Task: estimate the WC result for SrSiSO2 in P4/mmm (remark: doubtful: it includes the strain energy of another functional's geometry).
Answer: ΔH_mix relative to SrSiO3 (Pm-3m) and SrSiS3 (Pm-3m) 346.5 meV atom⁻¹